We ran r2SCAN meta-GGA on interstitial O atom in the vicinity of the a-Al₂O₃/a-In₃GaZn₂O₈ interface (3.6 Å into the amorphous Al2O3 from interface 1, bonded to 1 Al + 1 In + 1 O at charge +1, bonded to 3 Al at charge -2) (remark: one site in one model; the glass itself may hold the carrier; the same calculation in HSE06 missed its lab check) and found that its transition level above valence band of amorphous In3GaZn2O8 (0/-2) is 0.83 eV.
We ran r2SCAN-D4/SMD//B3LYP-D4 on HF₂⁻ attack on a Si(OSiH₃)F₂-OSiH₃ cluster representing SiO₂ with Si–O bond rupture in aqueous medium (6 further explicit waters, etchant at 1 mol/L, associative path) (remark: this method missed its lab check) and found that its Gibbs energy of the reactant complex relative to the separated reactants (25 °C) is 25.3 kJ/mol, its Gibbs energy of the first transition state relative to the separated reactants (Si-F forms, 25 °C) is 28.7 kJ/mol, its Gibbs energy of the first intermediate relative to the separated reactants (adduct, 25 °C) is 1.7 kJ/mol, its Gibbs energy of the second transition state relative to the separated reactants (Si-F forms and H transfer, 25 °C) is 29.4 kJ/mol, its Gibbs energy of the second intermediate relative to the separated reactants (adduct, 25 °C) is -5.2 kJ/mol and its Gibbs energy of the third intermediate relative to the separated reactants (adduct, 25 °C) is -5.6 kJ/mol.
When H* + SiCl* → Si* + HCl* on Rh(100) is calculated with harmonic transition-state theory on RPBE//rev-vdW-DF2 (remark: the path's real top is probably higher; probably too high; only an estimate, as no saddle converged; a reactant or product has no intact minimum), the log10 of the forward rate constant in s⁻¹ (200 °C, per site at unit coverages) is -1.9, the log10 of the forward rate constant in s⁻¹ (300 °C, per site at unit coverages) is 1.0 and the log10 of the forward rate constant in s⁻¹ (400 °C, per site at unit coverages) is 3.1.
We ran r2SCAN ΔSCF on r2SCAN+rVV10 geometries on a C atom (bonded to 3 H and N; one of 8 alike) of intact adsorbed Ge(NMe2)4 on bare Cu(111) (coverage 1.14 per nm²) (remark: not checked against measurements; the hole is probably overscreened in this small cell) and found that its core-level C 1s binding-energy shift (relative to C bonded to 3 H and N in gaseous Ge(NMe2)4, after adding the adsorbate-free surface's work function) is -0.31 eV and its final-state (screening) part of the C 1s shift (relative to C bonded to 3 H and N in gaseous Ge(NMe2)4, after adding the adsorbate-free surface's work function) is -2.17 eV.